Q: What does r2SCAN give for an extra Ni atom in organosilicate glass (SiCOH) with one methyl group to three Si (charge +1, mean over cells) (remark: the glass is a bond-switching model)?
A: The Bader charge of Ni in the initial state of the migration is 0.75 e, the total magnetisation at the starting point of the migration path is 1 Bohr magnetons, the nearest-neighbor distance of Ni in the initial state of migration is 2.03 Å and the strain energy of the glass in the initial state of migration is 0.72 eV.

Q: What does r2SCAN give for an Ni atom inserted into amorphous La₂O₃ (for q = 0, averaged over cells with only the lowest-energy site of each counted) (remark: a learned potential made the glass; charge or spin leaves the guest in some cells)?
A: The Bader partial charge of nickel is 0.06 e and the total spin moment of the cell is 0.7 Bohr magnetons.

Task: estimate the r2SCAN result for an extra Ni atom in borophosphosilicate glass with three B and two P to 14 Si (charge 0, mean over cells) (remark: the glass is a bond-switching model; an electronic state is unsure).
Answer: Bader net charge q_B of Ni at the top of the migration barrier 0.37 e, total magnetisation at the diffusion saddle point 0.0 Bohr magnetons, first-neighbor distance of Ni at the saddle point for migration 1.97 Å and deformation energy of the glass at the diffusion transition state 1.83 eV

Task: estimate the r2SCAN result for an Ni atom inserted into amorphous La₂Hf₂O₇ (for q = +3, averaged over cells with only the lowest-energy site of each counted) (remark: a learned potential made the glass).
Answer: Bader partial charge of nickel 1.40 e and total spin moment of the cell 3 Bohr magnetons

Task: estimate the r2SCAN result for an interstitial Ni atom in densified a-SiO₂ (0 charge state, average over supercells) (remark: the glass is a bond-switching model).
Answer: Bader charge of Ni in the initial state of the migration 0.45 e, total magnetisation at the starting point of the migration path 1 Bohr magnetons, nearest-neighbor distance of Ni in the initial state of migration 1.81 Å and strain energy of the glass in the initial state of migration 4.89 eV

Q: What does r2SCAN give for one extra Ni atom in porous carbon-doped silicon oxide (SiCOH) with two methyl groups for each three Si (for q = +2, averaged over cells with only the lowest-energy site of each counted) (remark: the glass is a bond-switching model)?
A: The Bader partial charge of nickel is 1.33 e and the total spin moment of the cell is 2 Bohr magnetons.

Task: estimate the r2SCAN result for an extra Ni atom in amorphous SiO2 of low density (charge 0, mean over cells' lowest sites) (remark: the glass is a bond-switching model).
Answer: Bader partial charge of nickel 0.12 e and total spin moment of the cell 0.0 Bohr magnetons

Task: estimate the r²SCAN on r²SCAN+rVV10 geometries result for a surface Ni atom (bonded to 4 Si, and to 2 C of the adsorbate; 0.1 Å above the adsorbate-free surface's top heavy atom) beside intact adsorbed CoCp2 on bare NiSi(010), in the setting Pnma, whose b is the shortest axis (coverage 0.89 per nm²) (remark: the thin slab distorts; the surface is metastable, as it has a lower form; partly dissociated, with a bond stretched by over 18%; a bond of the surface opens).
Answer: ground-state Bader charge of Ni -0.37 e and Ni Bader charge (core-hole state, incl. hole charge) 0.00 e

Q: What does r2SCAN give for an Ni atom inserted into amorphous Ta₂O₅ (for q = +1, averaged over cells with only the lowest-energy site of each counted) (remark: a learned potential made the glass)?
A: The Bader partial charge of nickel is 0.87 e and the total spin moment of the cell is 1 Bohr magnetons.

Task: estimate the r2SCAN result for Ni diffusing by the vacancy mechanism in molybdenum phosphide (P6̄m2) (replacing molybdenum, with a molybdenum-site vacancy as its partner).
Answer: Bader charge on Ni in the most stable configuration 0.27 e, magnetic moment of Ni in the lowest-energy state 0 Bohr magnetons, relaxation volume in the lowest-energy state -4.3 Å³, shortest Ni-P distance in the lowest-energy state 2.25 Å and shortest Ni-Mo distance in the lowest-energy state 2.92 Å

Q: What does r²SCAN on r²SCAN+rVV10 geometries give for a surface Ni atom (bonded to 9 Ni, and to 2 C and Mo of the adsorbate; 0.1 Å above the adsorbate-free surface's top heavy atom) beside reacted Mo(CO)6 (split into C5MoO5 (on Ni) and CO (on Ni)) on bare Ni(111) (coverage 1.20 per nm²) (remark: other products may be lower)?
A: The ground-state Bader charge of Ni is 0.08 e, the Ni Bader charge (core-hole state, incl. hole charge) is 0.25 e, the spin magnetic moment localised on the nickel site in the ground state (GS) is 0.53 Bohr magnetons and the Ni local magnetic moment (spin part, with core hole) is -0.03 Bohr magnetons.

Task: estimate the r2SCAN result for a Ni-for-Nb substitution in Nb₄N₃ (I4/mmm) (lowest-energy inequivalent site).
Answer: partial charge on nickel from Bader analysis 0.49 e, magnetic moment on the Ni atom 0.9 Bohr magnetons, relaxation volume ΔV_rel -3.3 Å³ and closest Ni-N contact 2.01 Å

Q: What does r2SCAN give for Ni diffusing by the vacancy mechanism in Ru₂Al₃ (I4/mmm) (replacing ruthenium, with a ruthenium-site vacancy as its partner)?
A: The Bader charge on Ni in the most stable configuration is -1.74 e, the magnetic moment of Ni in the lowest-energy state is 0 Bohr magnetons, the relaxation volume in the lowest-energy state is -4.0 Å³, the shortest Ni-Al distance in the lowest-energy state is 2.49 Å and the shortest Ni-Ru distance in the lowest-energy state is 2.92 Å.